- ordered Zr$_{0.25}$Ti$_{0.75}$N in Cmmm, orthorhombic: DFT-r2SCAN density ρ 5.94 g cm⁻³, decomposition energy (negative if stable) 53 meV atom⁻¹, cohesive energy 6.75 eV per atom, electronic density of states at the Fermi level N(E$_{F}$) 0.42 per eV per atom
- SnPtSe in Pca2$_{1}$, orthorhombic: DFT-r2SCAN mean atomic volume 21.0 Å3/atom
- Sm$_{3}$LiSiS$_{7}$ in P6$_{3}$, hexagonal: DFT-HSE06 ΔH$_{f}$ -1.88 eV per atom
- AgNa$_{2}$PS$_{4}$ in P2$_{1}$, monoclinic: Meep, on r2SCAN with the gap of HSE06 wire grid polarizer contrast ratio at 193 nm 37.6 dB, pass-axis transmittance of the wire grid at 193 nm 26 %
- Au$_{3}$Nd$_{3}$As$_{4}$ (110) surface in I$\bar{4}$3d, cubic, different surface termination: DFT-r2SCAN (remark: may be polar) surface energy per unit area 0.90 J/m²
- double perovskite AlLiK$_{2}$H$_{6}$: r2SCAN+rVV10 magnetic moment 0.00 μB/atom
- TiCdO$_{3}$ (02$\bar{2}$1) surface in R3c, rhombohedral: DFT-r2SCAN surface energy per unit area 1.23 J/m²
- ordered TaFe$_{2}$Ga$_{0.5}$Al$_{0.5}$ in R$\bar{3}$m, rhombohedral: DFT-r2SCAN ΔH$_{f}$ -0.22 eV per atom